A-type lanthana, vanadium substitutional on La, charge +1, spin 1/2, about Cs symmetry, nucleus: V with 4 O at 1.77 to 1.86 Å, part of the defect and with the most spin / DD-PBE0 on HSE06 geometries (remark: transition-metal guests' couplings missed their lab check; the orbital term is left out, and may be large) / vanadium-51 axial hyperfine parameter b (with A∥ = a + 2b) -106 MHz